At the DFT (r2SCAN) level, an O atom (bonded to 3 In and 1 Ga; 2.78 Å from the defect) at an O vacancy with one H 4.0 Å away (charge -1; as H on metal; the missing O was bonded to 2 In and 2 Zn; the metals nearest to the vacant site are Ga at 1.6 Å, In at 1.6 Å, Zn at 2.1 Å, Ga at 3.2 Å and Zn at 3.4 Å) in amorphous multicomponent oxide with In, Ga and Zn cations in a mole ratio of 3:1:1 (remark: such values missed their lab check; a learned potential made the glass; it may ionize in a larger cell; metals trap two of the electrons, and in HSE06 such forms are almost never as stable as charge +1; the sign means little, as η is near 1) shows a C_Q(¹⁷O) of 1.19 MHz and an EFG tensor asymmetry of 0.98. According to PBEsol on r²SCAN geometries, Ge migration by the vacancy mechanism in Ta2C [P-3m1] (on Ta's site, paired with a vacancy of Ta, rich limits set by the pure elements or spontaneous vacancies, ignoring other compounds) (remark: the same calculation in r2SCAN missed its lab check; diffusion in real samples may be far faster) has an Ea for diffusion, equilibrium cv, Ta-rich of 8.57 eV and an Ea for diffusion, equilibrium cv, C-rich of 7.57 eV. According to PBEsol ΔSCF on r²SCAN+rVV10 geometries, an O atom (bonded to O and 3 Ti of the surface) of adsorbed atomic O on hydroxylated anatase TiO2 (001) facet with 4.7 singly coordinated OH groups per nm² (adsorbed at a surface density of 0.78 × 10¹⁴ per cm²) (remark: the real surface's full reconstruction is left out; a bond of the surface opens; less sure, as electrons probably drifted into a level that the hole pulls down) has an O 1s binding energy (referenced to the vacuum level of the adsorbate-free surface, calibrated to one measured line) of 538.45 eV and a ΔBE(O 1s) vs. the substrate peak of 2.76 eV. According to DFT (r2SCAN), an O atom (bonded to 4 Ga; 2.75 Å from the defect) at an O vacancy (charge +2; the missing O was bonded to 1 In and 2 Ga; nearest metals Ga at 2.2 Å, In at 2.3 Å, Ga at 2.7 Å, Ga at 2.9 Å and Ga at 3.3 Å) in amorphous indium gallium oxide with an atomic In:Ga ratio of 1:5 (remark: such values missed their lab check; a learned potential made the glass) has a C_Q(¹⁷O) of -4.01 MHz and an EFG tensor asymmetry of 0.32. At the PBEsol ΔSCF on HSE06 geometries level, an O atom (bonded to 2 Ga at 1.85 to 1.89 Å and 1 Zn at 2.05 Å; 4.7 Å from the defect's centre; 1.0 Å into the amorphous InGa3Zn2O8 from the interface) at N on O's site with added H (charge 0; 1.0 Å into the amorphous InGa3Zn2O8 from the interface) in a stack of a-Al2O3 on a-InGa3Zn2O8 (remark: atoms' shifts narrowly missed their lab check; one small model of the interface) shows a defect-induced shift in the O 1s binding energy of the same atom of 0.01 eV, an initial-state term of ΔEB(O 1s) relative to the same atom in the defect-free model of 0.01 eV and a final-state (screening) contribution to the O 1s binding energy shift relative to the same atom in the defect-free structure of 0.00 eV. At the r²SCAN ΔSCF level, a Zn atom (neighbours O at 1.93, 2.01 and 2.08 Å; H at 1.58 Å; nearest metal Zn at 3.07 Å; 1.58 Å from the defect) at two interstitial H from a split H2 (charge 0; as one H on metal and a hydroxyl; the metals nearest to either H are Zn at 1.6 Å, Ga at 2.5 Å, Zn at 2.5 Å, Ga at 3.2 Å and In at 3.7 Å) in low-density amorphous InGaZnO4 (4.75 g/cm³) (remark: not checked against measurements; a learned potential made the glass) shows a Zn 2p BE shift vs. mean Zn BE of the defect-free film of -0.45 eV. According to rev-vdW-DF2, inward hopping of H atoms at the Ti5Si3(0001) surface with Si/Ti termination (most weakly bound atom of a 10.4 atoms/nm² H adlayer (5 per cell), the rest remaining adsorbed, from its most stable subsurface site within 2.15 Å of the surface to its most stable site at a depth of 2.15–4.3 Å) (remark: not checked against measurements) has an energy barrier for the entire pathway, neglecting zero-point vibrational energy of 0.33 eV, a zero-point energy (ZPE) contribution to the activation barrier of 0.03 eV and a rate prefactor ν at 300 °C of 8e+12 s⁻¹. According to r²SCAN on r²SCAN+rVV10 geometries, a surface Zn atom (bonded to 4 O; 1.3 Å below the adsorbate-free surface's top heavy atom; one of 3 alike) beside intact adsorbed Hf(NMe2)4 on hydroxyl-terminated wurtzite ZnO(0001) with bridging OH at a surface density of 5.6 nm⁻² (adsorbed at a surface density of 0.92 × 10¹⁴ per cm²) (remark: the slab has an unscreened polarization field; a bond of the surface opens) has a Bader atomic charge q(Zn) in the electronic ground state of 1.29 e and a CLS_max − CLS_min for Zn 2p3/2 over like atoms (initial state) of 0.09 eV. According to RPBE//rev-vdW-DF2, HCOOH* decomposition to CHOH* and O* on the (111) face of iridium carrying 1.9 acetylacetonate groups per square nanometer (1.61 nm² cell, acac: acetylacetonate) (remark: not checked against measurements) has a reaction energy E_rxn, non-interacting separate adsorbates of 0.31 eV. According to rev-vdW-DF2, a bilayer of GaSe-type GaInSe2 (Se-In-Ga-Se from the bottom) on ZrSe2 in AbC AccA stacking (stacking sequence read from the bottom up, capital letters denote anions, lattice-matched by strain) (remark: not checked against measurements) has a theoretical bandgap energy of 0.6 eV. At the DFT (r2SCAN) level, Ge_Hf near the a-HfO2/a-SiO2 interface (0.1 Å from interface 2 in a-HfO2, coordinated by 7 O) (remark: one site in one model; includes a wider rearrangement of the stack; not converged with the cell's size; the same calculation in HSE06 missed its lab check) shows a U_eff = E(q+1) + E(q−1) − 2E(q) at q = -1 of -0.84 eV. According to PBEsol + Landauer transport, O at the Σ9 (114)[1-10] symmetric tilt grain boundary in fcc Rh (interstitial, 3.26 solute atoms per nm²) (remark: the same calculation in r2SCAN missed its lab check on pure metals' clean boundaries; may not be converged) has a ΔRA relative to the clean boundary of 0.162 fΩ m², a RA product of 0.581 fΩ m², a ⟨R⟩, average electron reflection probability of 57.8 % and a Landauer conductance divided by cross-sectional area of 0.9941 ×10¹⁵ S/m².